Formula; Symmetry; Case; experimental value; Method; Remark; Enthalpy of formation [eV/atom]
InGaAlAs3; Cm; -; -; r2SCAN meta-GGA; -; -0.49
ReSSe; P63mc; -; -; r2SCAN meta-GGA; doubtful: it includes the strain energy of another functional's geometry; -0.20
ZnPtTaZr; P4mm; -; -; DFT (PBEsol); -; -0.34
Cd2Hg3S3Se2; R3m; -; -; DFT-LDA; doubtful: it includes the strain energy of another functional's geometry; -0.36
CdCl2; P42/mnm; -; CdCl2 (C19, R-3m): formation enthalpy -389 kJ/mol (298 K); r2SCAN meta-GGA; -; -1.32
InBSb2; R3; -; -; PBE+D3(BJ); -; 0.39
GaInS2; Pmn21; -; -; PET-MAD-S 1.6 (machine-learned potential); doubtful: it relaxed to a cell whose proportions differ from the given one's by over 8%; -0.70
PtSe2; Pa-3; -; -; PBE+D3(BJ); -; -0.22
Hf4CNS2; P312; -; -; vdW-DF; doubtful: it includes the strain energy of another functional's geometry; -1.54
TiZrBa2O6; P4/mmm; relaxed from P4/mmm; -; SevenNet-l3i5+D3(BJ) (machine-learned potential); -; -3.24
SnAg3; Fm-3m; -; SnAg3 (Pmmn): formation enthalpy -16.8 kJ/mol (298 K); LAK; doubtful: it includes the strain energy of another functional's geometry; 0.19
AlGaIn2O6; P-6m2; -; -; PBE+D3; doubtful: it includes the strain energy of another functional's geometry; -2.01